Calculated properties

| compound | system | theory | remark | isotropic component of the ⁶⁹Ga hyperfine coupling tensor [MHz] | ⁶⁹Ga hyperfine tensor principal component with the smallest absolute value [MHz] | principal value of A(⁶⁹Ga) with the second-largest magnitude [MHz] | largest-magnitude principal value of the ⁶⁹Ga hyperfine tensor [MHz] |
|---|---|---|---|---|---|---|---|
| amorphous Ga-Zn-O with Ga:Zn = 5:1 | Ga atom (neighbours O at 1.81, 1.82, 1.82 and 1.93 Å; nearest metal Ga at 2.87 Å; 3.09 Å from the defect) at an O vacancy with one H 2.2 Å away (charge 0; as H on metal; the missing O was bonded to 2 Ga and 1 Zn; the metals nearest to the vacant site are Ga at 1.8 Å, Ga at 2.0 Å, Zn at 2.4 Å, Ga at 3.1 Å and Ga at 3.1 Å) | DFT-r2SCAN | not checked against measurements; a learned potential made the glass; this method's Ga and In couplings were 30 to 70% too small in two measured radicals; the isotropic part lacks core polarization; this form is never the stable one in HSE06 | -33.8 | -33.0 | -33.6 | -35.0 |
| amorphous Ga-Zn-O with Ga:Zn = 1:1 | Ga atom (neighbours O at 1.84, 1.84 and 1.87 Å; nearest metal Ga at 3.02 Å; 2.84 Å from the defect) with the most spin in its sphere at an O vacancy holding one H (charge 0; as H on metal; the missing O was bonded to 2 Ga and 2 Zn; nearest metals Zn at 1.8 Å, Ga at 2.1 Å, Zn at 2.6 Å, Ga at 2.8 Å and Zn at 3.1 Å) | HSE06 on r2SCAN geometries | not checked against measurements; a learned potential made the glass; it may ionize in a larger cell; this method's Ga and In couplings were 30 to 70% too small in two measured radicals; the isotropic part lacks core polarization; this form is never the stable one in HSE06 | 2666 | 2605 | 2606 | 2786 |